GaAuTe2 (R-3m, #166) (on the lattice of ScAuTe2) was studied in HSE06 hybrid DFT, where its average DOS within approximately ±0.2 eV of the Fermi level equals 0.498 states/eV per atom and its mean Fermi velocity ⟨vF⟩ equals 8.160 10⁵ m/s.
Ti2VMoC4 (C2/m, #12) was studied in DFT-LDA, where its average DOS within approximately ±0.2 eV of the Fermi level equals 0.407 states/eV per atom.